At the r2SCAN+rVV10 with HSE06 band edges level, the Hᵢ defect in DyNaSe₂ [R-3m] (defect formation energy minimized over growth conditions) shows a formation energy E_f of the defect with charge +1 for a Fermi level at the top of the valence band of 0.71 eV and a formation energy E_f of the defect with charge -1 for a Fermi level at the top of the valence band of 3.53 eV. According to r2SCAN with HSE06 band edges, the Mo_Ba defect in tetragonal perovskite BaO₃Ti (remark: further charges may be stable; By its imaginary polar vibration the perfect crystal would distort at 0 K, and these numbers are for the undistorted form) has an unpaired-electron count n_unp at a net charge of +4 of 0.00, an unpaired-electron count n_unp at a net charge of +3 of 1 and an unpaired-electron count n_unp at a net charge of +2 of 2. At the DFT-r2SCAN level, the neutral V_N defect in α-N₅P₃ [C2/c] (4a position, fractional coordinates 0, 0, 0, nitrogen-rich environment) shows a formation energy of the unrelaxed defect of 2.67 eV and a net moment change of 1 μ_B. At the DFT-HSE06 level, the (100) surface of BaVO3Cl [Pnma] (ending in Ba over O, from the bulk band edges) shows an EA of 2.48 eV. At the DFT-r2SCAN level, a (100)-oriented surface of CoGa₂Mn [P4/mmm] (outermost layer a half-occupied layer of Ga, subsurface MnCo) shows an E_surf of 1.76 J m⁻². At the r2SCAN+rVV10 level, In₂Se [Pnnm] shows a closest In–Se contact distance of 2.76 angstrom. According to r2SCAN with HSE06 band edges, the Ge_As defect in As₂O₅ [P4₁2₁2] (4a (0.1, 0.1, 0)) has an emission FWHM at 300 K for electron capture in charge state 0 of 0.74 eV. According to DFT-r2SCAN, a (101)-oriented surface of Ba₃Lu₂O₆ [I4/mmm] (outermost layer LuO, subsurface O, from the bulk band edges) has an ionization potential (IP) of 4.08 eV. At the r2SCAN+rVV10 level, a (100)-oriented surface of BaGa₂Sb₂ [Pnma] (outermost layer Sb, subsurface Ga, from the bulk band edges) shows an ionization potential (IP) of 4.61 eV. According to DFT-r2SCAN, a (111)-oriented surface of AuBiOTe [P4/nmm] (outermost layer a half-occupied layer of Au, subsurface Bi, from the bulk band edges) has an EA of 4.47 eV. According to DFT-r2SCAN, the (100) surface of NiPS [P213] (ending in PS over 2 Ni) has a local moment on the nickel atoms nearest the surface of 0.00 μ_B. At the DFT-HSE06 level, a (010)-oriented surface of Ir₂NbSb₂Sc [Pmn2₁] (outermost layer ScSb, subsurface Ir, from the bulk band edges) shows an EA of 2.99 eV. At the DFT-r2SCAN level, a (100)-oriented surface of CaRh₅Sc₄ [P4/mmm] (outermost layer 5 Rh, subsurface CaSc₄) shows a vacuum work function of 4.08 eV. According to DD-RSH-CAM, N on S's site in AgInSeS [Cc] has a (0/-) level relative to the valence band maximum of 0.80 eV and a (0/-) level's depth below the conduction band minimum of 0.83 eV. At the DFT-r2SCAN level, the (110) surface of MgB7 [Imma] (ending in half a plane of B over B and, on the other side, ending in half a plane of B over Mg) shows an average surface energy of the two slab faces of 2.90 J m⁻² and a directionally averaged mean tensile surface stress f of 1.3 N/m. At the r2SCAN with HSE06 band edges level, the Cuᵢ defect in AsCuMg [P4/nmm] (defect formation energy minimized over growth conditions) shows a formation energy E_f of the defect with charge +1 for a Fermi level at the top of the valence band of 1.46 eV and a formation energy E_f of the defect with charge 0 for a Fermi level at the top of the valence band of 1.68 eV. According to r2SCAN+rVV10 with HSE06 band edges, the Ti_Al defect in wurtzite AlSb has a ZPL energy for hole capture by the -1 charge state of 0.94 eV, a lattice relaxation energy for hole capture by the -1 charge state of 0.06 eV, an E_em (radiative h⁺ capture, initial charge -1) of 0.87 eV and an emission FWHM at 300 K for hole capture in charge state -1 of 0.13 eV. According to r2SCAN with HSE06 band edges, the Cu_Be defect in zinc-blende BeS (remark: further charges may be stable) has a (0/-) level relative to the valence band maximum of 2.07 eV and a (0/-) level's depth below the conduction band minimum of 2.02 eV. At the r2SCAN+U level, a (10-1)-oriented surface of CoMg₅O₆ [C2/m] (outermost layer CoMg5O6, subsurface CoMg5O6) shows a displacement of surface oxygen atoms away from the middle of the slab of 0.02 angstrom, a displacement of surface magnesium atoms away from the middle of the slab of -0.03 angstrom and a displacement of surface cobalt atoms away from the middle of the slab of 0.00 angstrom. According to r2SCAN with HSE06 band edges, the O_F defect in FMoO₄Tm [C2/m] (remark: further charges may be stable) has an emission FWHM at 300 K for hole capture in charge state -1 of 0.71 eV. According to DFT-HSE06, a (10-10)-oriented surface of beta-CuI [P-3m1] (outermost layer CuI, subsurface CuI, from the bulk band edges) has an ionization potential (IP) of 6.00 eV. Experimentally, CuI (F-43m) has an ionisation energy of 6 eV (photoemission threshold). At the DFT-HSE06 level, Si_Hf–N_O in HfO₄Si [I4₁/amd] shows a (-/2-) level relative to the valence band maximum of 5.51 eV, a (-/2-) level's depth below the conduction band minimum of 1.73 eV, a (2-/3-) level relative to the valence band maximum of 6.20 eV and a (2-/3-) level's depth below the conduction band minimum of 1.04 eV. According to r2SCAN+rVV10 with HSE06 band edges, the V_Bi defect in Bi₅RbTe₈ [C2/m] (4i position, fractional coordinates 0.2, 0, 0.85) (remark: further charges may be stable) has a ZPL energy for hole capture by the 0 charge state of 0.76 eV, a lattice relaxation energy for hole capture by the 0 charge state of 0.68 eV, an average phonon energy for hole capture in charge state 0 of 5 meV, a lower-bound estimate of the Huang–Rhys parameter S for hole trapping in charge state 0 of 129.2 and a classical barrier height E_b for nonradiative h⁺ capture at q = 0 of 0.00 eV. At the DFT-r2SCAN level, a (110)-oriented surface of ordered In₀.₅Al₀.₅N [Pmc2₁] (outermost layer InAlN₂, subsurface InAlN₂) shows a calculated band gap at the surface of 1.34 eV.